First-principles data

the gas-phase ion-pair formation e⁻ + Co(OMe) → Co⁺ + OCH3⁻ + e⁻ was studied in PBE0-D3(BJ)//ωB97X-D3(BJ) (remark: not checked against measurements; a ground state's spin is unsure), where its thermodynamic threshold energy at 0 K equals 9.03 eV. Within r²SCAN+rVV10, the reaction O-H* + SiMe3(NMe2) → O-SiMe3* + HNMe2 (first ligand exchange) on α-quartz SiO2(10-10) with 7.6 vicinal silanols per nm² (1.31 nm² cell) (remark: this method missed its lab check on barriers; a barrierless path may exist; a higher saddle may lie on the way; a lower path may exist; the saddle covers only a later part of the step) is found to have a barrier height with respect to the start of the path of 0.93 eV and an apparent barrier referenced to separated reactants of -0.11 eV.